At the HSE06 level, a Si dangling bond (backed by two Si and one O) near the interface of SiO2 on Si(001) (model 3) (0.7 Å into the Si from interface 2, total charge 0, reaction: Si• + H2 → Si-H + H) (remark: one path at one site in one model; the released atom ends up bonded, not free; this method missed its lab check) shows an energy change from the isolated neutral dangling bond and gaseous H2 to the initial state of 0.59 eV, an ETS − E(DB⁰) − E(H2, gas) of 1.07 eV, a FS energy referenced to the separated reactants, neutral dangling bond and gas-phase H2 of 0.58 eV and a ΔE_rxn (separated reactants → separated products) of 1.20 eV.